Computed values

With HSE06 on r2SCAN geometries, we obtain for an O atom (bonded to 1 In and 2 Ga; 2.86 Å from the defect) at an O vacancy holding two H (charge 0; as two H on metals; the missing O was bonded to 2 Ga and 1 Zn; nearest metals Zn at 1.7 Å, Ga at 1.9 Å, Ga at 2.1 Å, Ga at 3.1 Å and Zn at 3.3 Å) in non-crystalline In–Ga–Zn oxide with [In]:[Ga]:[Zn] = 1:2:1 (remark: such values missed their lab check; a learned potential made the glass) a quadrupole coupling C_Q of ¹⁷O of 5.70 MHz.